DFT results

HSE06 with spin–orbit coupling gives p-type conduction in LiBaB3S6 (space group Cc) a thermopower at 300 K for a doping level of 1e+18 cm⁻³ of 655 μV K⁻¹, a thermopower at 300 K for a doping level of 1e+19 cm⁻³ of 457 μV K⁻¹, a thermopower at 300 K for a doping level of 1e+20 cm⁻³ of 262 μV K⁻¹ and a thermopower at 300 K for a doping level of 1e+21 cm⁻³ of 85 μV K⁻¹. DFT (r2SCAN) predicts that WO3 (tungsten(VI) oxide) (space group P212121) has an average on-site harmonic force constant for tungsten of 742 N/m and an average on-site harmonic force constant for oxygen of 281 N/m. r2SCAN with spin–orbit coupling predicts that AgAuCl4 (silver tetrachloroaurate) (space group C2/c) (remark: The undoped crystal's own electrons and holes change the coefficient by 10 μV/K or more up to 10¹⁸ per cm³ at 600 K and up to 10¹⁹ at 900 K, and the second set's often at heavier doping and lower temperature too. Those values, of which some even have their sign reversed, hang on the gap, and on giving electrons and holes the same relaxation time. r2SCAN usually makes a gap too narrow. HSE06 gives these bands a gap of 1.83 eV) has a Seebeck coefficient at zero doping and 600 K with 1/τ(E) ∝ DOS(E) of -486 μV K⁻¹ and a Seebeck coefficient at zero doping and 900 K with 1/τ(E) ∝ DOS(E) of -358 μV K⁻¹. r2SCAN+rVV10 gives Cs2PdI2Br4 (space group I4/mmm) (at T = 300 K) a κ_L along a in a single 100 nm grain of 0.41 W/mK, a lattice thermal conductivity along the b axis within a single 100 nm grain of 0.41 W/mK and a κ_L ∥ c (within one 100 nm grain) of 0.46 W/mK. r2SCAN and PBEsol+U gives In3CrS6 (space group R3) a highest electromechanical coupling k² in the thickness-shear mode of 0.4 %, a largest thin-film piezoelectric coefficient e_31,f of 0.25 C m⁻² and a maximum energy harvesting figure of merit of 0.39 GPa. r2SCAN+rVV10 predicts that Sr3AlP3 (space group Cmce) has a vibrational free energy F_vib at T = 50 K of 35 meV per atom, a vibrational free energy F_vib at T = 100 K of 31 meV per atom, a vibrational free energy F_vib at T = 200 K of 13 meV per atom, a vibrational free energy F_vib at T = 298 K of -16 meV per atom, a vibrational free energy F_vib at T = 600 K of -146 meV per atom and a vibrational free energy F_vib at T = 1000 K of -377 meV per atom. HSE06 with spin–orbit coupling gives Cu3AsS4 (space group Pmn21) a n_i at 600 K of 6.6e+15 cm⁻³ and a n_i at 900 K of 3.8e+17 cm⁻³. DFT (r2SCAN) predicts that Sr2PtInO6 (space group P21/c) has an average vibrational frequency of the strontium atoms of 131 1/cm, an average vibrational frequency of the platinum atoms of 198 1/cm, an average vibrational frequency of the indium atoms of 175 1/cm and an average vibrational frequency of the oxygen atoms of 381 1/cm.